evGW0 gives LiSrScF6 (P-31c) a calculated energy gap of 12.64 eV.
r2SCAN+U gives orthorhombic HgFePt2O6 (Cmmm) a net magnetic moment μ of 0.00 μ_B/atom.
r²SCAN predicts that monoclinic KIrCl4F2 (C2/c) has a maximum local moment m_max of 0.81 μB, a saturation magnetisation μ_0M_s of 0.00 T and an energetic preference for ferromagnetism over the lowest-lying alternative ordering of -7.9 meV per magnetic atom.
r²SCAN predicts that trigonal Pb2CdF6 (P31c) has a heat of formation of -2.51 eV per atom.
r²SCAN predicts that BaNiO2 (Fdd2) has a calculated density of 6.25 g cm⁻³, an energy above the convex hull of competing phases of 226 meV per atom and a cohesive energy Ec of 4.93 eV per atom.
HSEsol predicts that monoclinic K7I5 (C2/m) has a heat of formation of -1.24 eV per atom.
r2SCANh gives tetragonal NaLi3Cl4 (I-42m) a calculated min. direct gap of 6.94 eV, a calculated density of 1.72 g cm⁻³ and an energy above the convex hull of competing phases of 39 meV per atom.
r²SCAN predicts that monoclinic KNbWO6 (P2) has a V/N of 13.6 Å^3/atom.